Computed values

DD-PBE0 on HSE06 geometries gives the Pd_{Hf} defect in monoclinic hafnia (charge -1, spin 1/2, about C1 symmetry, nucleus: O with 1 Pd at 1.97 Å and 2 Hf at 2.02 to 2.11 Å, 1.97 Å from the atom with the most spin) an isotropic ¹⁷O hyperfine coupling a of -15.7 MHz, an axial ¹⁷O hyperfine coupling b (A∥ = a + 2b) of -4.26 MHz, a quadrupole coupling eQVzz/h of ¹⁷O of -6.10 MHz and a net spin on the atom (in its Voronoi cell) of 0.021 electrons.
HSE06 gives the Tc_{Ti} defect in rutile titanium dioxide (charge -2, spin 3/2, about Cs symmetry, nucleus: Ti with 6 O at 1.87 to 2.02 Å, 3.56 Å from the atom with the most spin) (remark: hardly checked against measurements for such a metal; this charge is never the stable one; the orbital term is left out, and may be large) an axial ⁴⁷Ti hyperfine coupling b (A∥ = a + 2b) of -0.46 MHz.
r2SCAN gives InP (F-43m) with Hf replacing 3.12% of the In atoms (6.1×10²⁰ cm⁻³) (non-SOC calculation, ordered array of charge-neutral dopants, undoped r2SCAN+rVV10 cell parameters) (remark: not checked against measurements; dopant states pin the Fermi level, so the carrier count is an estimate) a Fermi level above the conduction band edge (undoped host with as many electrons in rigid bands) of 0.513 eV and a density of states at the Fermi level (undoped host with as many electrons in rigid bands) of 3.1e+20 per eV per cm³.
HSE06 ΔSCF predicts that an O atom (bonded to 2 Si at 1.64 to 1.65 Å with an angle of 141°; 2.0 Å from the defect's centre; at the Si/SiO2 interface at the channel's lower face) at a Si dangling bond (backed by two Si and one O) with added F (charge 0; 0.2 Å into the amorphous SiO2 from the Si/SiO2 interface at the channel's lower face) in a stack of La-doped HfO2/SiO2 dielectric stack on the (001) surface of silicon (remark: atoms' shifts narrowly missed their lab check; one small model of the interface) has a core-level O 1s binding-energy shift (relative to the same atom without the defect) of 0.16 eV.
RPBE//r2SCAN+rVV10 gives the reaction H(surface) + HF(g) → F(surface) + H2(g) on 4H-SiC(000-1) (top C atoms each bonded to one H) after replacing 9.2 H/nm² with F (in-plane supercell area: 0.98 nm2) (remark: r2SCAN+rVV10 missed its lab check on metals; a rebuilt layer, which a real surface needn't reach; on the hexagonally stacked one of this polytype's two terraces; this coverage is unstable against its neighbours, or a lower structure was missed) a mean reaction energy (from zero up to this coverage) of 0.50 eV and a mean reaction energy (from 6.1 per nm² up to this coverage) of 0.48 eV.
r2SCAN on HSE06 geometries predicts that B on Mg's site next to N on O's site in MgO in Fm-3m (charge -1, spin 1/2, about Cs symmetry, nucleus: Mg with 5 O at 2.02 to 2.15 Å, 1 N at 2.09 Å and 1 B at 2.38 Å, 2.38 Å from the atom with the most spin) (remark: this charge is never the stable one; the isotropic part lacks core polarization) has an isotropic ²⁵Mg hyperfine coupling a of -5.83 MHz and an axial ²⁵Mg hyperfine coupling b (A∥ = a + 2b) of -0.13 MHz.
B3LYP-D4/C-PCM with 12 explicit outer waters gives [Ni(C10H13N2O8)]⁻(aq) (octahedral, triplet, ligand bound by 2 amine N and 4 carboxyl O, protonated at carboxyl O; ligand, in any protonation state: ethylenediaminetetraacetate) a mean bond length from Ni to the ligand's carboxyl O of 2.069 Å, a mean bond length from Ni to the ligand's amine N of 2.099 Å, a number of hydrogen bonds donated to the outer waters of 1 and a number of hydrogen bonds accepted from the outer waters of 10.
binary-encounter-Bethe (BEB) theory on G0W0 levels//ωB97X-D3(BJ) predicts that gaseous MoCp(OH) (name: (cyclopentadienyl)(hydroxo)molybdenum) (remark: not checked against measurements) has a total electron-impact ionization cross section at 50 eV of 20.7 Å², a total electron-impact ionization cross section at 70 eV of 21.5 Å², a total electron-impact ionization cross section at 100 eV of 20.8 Å², a total electron-impact ionization cross section at 200 eV of 16.4 Å², a total electron-impact ionization cross section at 500 eV of 9.60 Å² and a total electron-impact ionization cross section at 1000 eV of 5.81 Å².
LAK on r2SCAN geometries gives an O atom (bonded to 1 Ga and 2 Zn; 3.36 Å from the defect) at an O vacancy with one H 2.4 Å away (charge -1; as H on metal; the missing O was bonded to 4 Zn; the metals nearest to the vacant site are Zn at 1.6 Å, Zn at 1.6 Å, Zn at 1.8 Å, Zn at 2.3 Å and Zn at 3.2 Å) in amorphous GaZnO_x (Ga/Zn = 1/5) (remark: such values missed their lab check; a learned potential made the glass; the structure isn't a minimum in HSE06; it may ionize in a larger cell; metals trap two of the electrons, and in HSE06 such forms are almost never as stable as charge +1) a quadrupole coupling C_Q of ¹⁷O of -3.87 MHz.
r2SCAN+rVV10 gives the band of the O-H stretch of hydrogen-bonded OH bonded to In and Zn (one mode per cell) at the reacting site before the step O-H* + O-SiH2(NHtBu)* → (O)2SiH2* + tBuNH2 (earlier: SiH2(NHtBu)2 binds at O-H and loses NHtBu as tBuNH2) on amorphous InGaZnO4 with 6.9 OH/nm² (slab model with a cell area of 1.2 nm²) (remark: such values missed their lab check in r2SCAN+rVV10; one small patch, and a learned potential made the glass) a harmonic wavenumber of 3653 cm-1 and a harmonic wavenumber with D in place of H of 2660 cm-1.
PBEsol on rescaled r2SCAN geometries gives a free-standing 1.18 nm thick (100) film of Mo3Al in Pm-3n (9 atomic layers, both faces Al/Mo-terminated, 300 K, current along the more conductive in-plane <100> axis) (remark: not checked against measurements) a ballistic conductance per width of 12.4 G₀/nm, a ballistic conductance per cross-sectional area of 0.820 ×10¹⁵ S/m², a ratio to the bulk's ballistic conductance per area of 1.47 and a ratio to the bulk's conductivity (at the same constant relaxation time) of 1.33.
PBEsol on r2SCAN geometries predicts that sodium impurity atoms dissolved in cubic Au (gold) in Fm-3m (remark: the same calculation in r2SCAN missed its lab check on differences between solutes) has an equilibrium activation energy of diffusion by vacancies, from its most stable site of 1.27 eV.